{"formula": "the gas-phase dissociative electron attachment e⁻ + TiF(OH)3 → TiF(OH)2⁻ + OH", "xc": "ωB97M-V//ωB97X-D3(BJ)", "remark": "not checked against measurements", "thermochemical threshold energy at 0 K [eV]": 3.96}
{"formula": "gas-phase ion-pair formation e⁻ + GaMe(NH2) → Ga(NH2)⁺ + CH3⁻ + e⁻", "xc": "ωB97M-V//ωB97X-D3(BJ)", "remark": "not checked against measurements", "thermochemical threshold energy at 0 K [eV]": 9.51}
{"formula": "gas-phase dissociative electron attachment e⁻ + Rh(hfac)(cod) → Rh(cod)⁻ + hfac", "case": "cod: 1,5-cyclooctadiene, hfac: hexafluoroacetylacetonato", "xc": "ωB97M-V//ωB97X-D3(BJ)", "remark": "not checked against measurements; a ground state's spin is unsure", "thermochemical threshold energy at 0 K [eV]": 4.68}
{"formula": "gas-phase ion-pair dissociation e⁻ + MoCl₂Br₃ → MoClBr₃⁺ + Cl⁻ + e⁻", "xc": "CCSD(T)//ωB97X-D3(BJ)", "remark": "not checked against measurements; some of this molecule's thresholds have a large triples correction", "thermochemical threshold energy at 0 K [eV]": 6.80}
{"formula": "the gas-phase dissociative ionization e⁻ + Te(SiH3)2 → Te(SiH3) + SiH3⁺ + 2 e⁻", "xc": "r²SCAN-D4//ωB97X-D3(BJ)", "remark": "not checked against measurements", "thermochemical threshold energy at 0 K [eV]": 10.89}
{"formula": "gas-phase dissociative ionization e⁻ + Si(tBu)F2 → Si(tBu)F + F⁺ + 2 e⁻", "xc": "PBE0-D3(BJ)//ωB97X-D3(BJ)", "remark": "not checked against measurements", "thermochemical threshold energy at 0 K [eV]": 22.69}
{"formula": "gas-phase dissociative ionization e⁻ + SbH2(tBu) → SbH2 + tBu⁺ + 2 e⁻", "xc": "B2GP-PLYP-D3(BJ)//ωB97X-D3(BJ)", "remark": "not checked against measurements", "thermochemical threshold energy at 0 K [eV]": 8.76}
{"formula": "gas-phase ion-pair dissociation e⁻ + SiFBr₂ → SiBr₂⁺ + F⁻ + e⁻", "xc": "B2GP-PLYP-D3(BJ)//ωB97X-D3(BJ)", "remark": "not checked against measurements", "thermochemical threshold energy at 0 K [eV]": 10.43}
{"formula": "gas-phase dissociative electron attachment e⁻ + Ag(CNMe) → Ag + CNMe⁻ (as loosely held pieces)", "case": "CNMe: methyl isocyanide", "xc": "r²SCAN-D4//ωB97X-D3(BJ)", "remark": "not checked against measurements", "thermochemical threshold energy at 0 K [eV]": 0.56}
{"formula": "dissociative ionization of gas-phase InCl₂(OCH₂CF₃) by electron impact to give InCl(OCH₂CF₃)⁺ + Cl + 2e⁻", "xc": "ωB97M-V//ωB97X-D3(BJ)", "remark": "not checked against measurements", "thermochemical threshold energy at 0 K [eV]": 11.45}
{"formula": "gas-phase ion-pair formation e⁻ + BMe(NH2)2 → BMe(NH2)⁺ + NH2⁻ + e⁻", "xc": "PBE0-D3(BJ)//ωB97X-D3(BJ)", "remark": "not checked against measurements", "thermochemical threshold energy at 0 K [eV]": 10.92}
{"formula": "dissociative (e,2e) ionization of gas-phase Nb(NH₂)₄ to NH₂⁺ and neutral Nb(NH₂)₃", "xc": "r²SCAN-D4//ωB97X-D3(BJ)", "remark": "not checked against measurements", "thermochemical threshold energy at 0 K [eV]": 14.89}
{"formula": "gas-phase dissociative electron attachment e⁻ + GaMe3(OMe2) → GaMe2(OMe2)⁻ (as loosely held pieces) + CH3", "xc": "r²SCAN-D4//ωB97X-D3(BJ)", "remark": "not checked against measurements", "thermochemical threshold energy at 0 K [eV]": 2.41}
{"formula": "the gas-phase dissociative ionization e⁻ + Si(OEt)4 → Si(OEt)3⁺ + OEt + 2 e⁻", "xc": "B2GP-PLYP-D3(BJ)//ωB97X-D3(BJ)", "remark": "not checked against measurements; a structure keeps a stray imaginary mode", "thermochemical threshold energy at 0 K [eV]": 11.03}
{"formula": "gas-phase dissociative ionization e⁻ + Ru(Me-amd)2(CO) → Ru(Me-amd)2⁺ + CO + 2 e⁻", "case": "Me-amd: N,N'-dimethylacetamidinato", "xc": "ωB97M-V//ωB97X-D3(BJ)", "remark": "not checked against measurements; a ground state's spin is unsure", "thermochemical threshold energy at 0 K [eV]": 7.68}
{"formula": "gas-phase ion-pair dissociation e⁻ + SOF₃ → SF₃⁺ + O⁻ + e⁻", "xc": "r²SCAN-D4//ωB97X-D3(BJ)", "remark": "not checked against measurements", "thermochemical threshold energy at 0 K [eV]": 11.24}